DFT results

GaSb, Be_{Ga}, defect with full tetrahedral symmetry, q = -1 by PBEsol at r2SCAN's lattice -> ⟨d(Be–Sb)⟩ (defect Be, 4 neighbors, 64-site cell, 1 k-point) 2.475 angstrom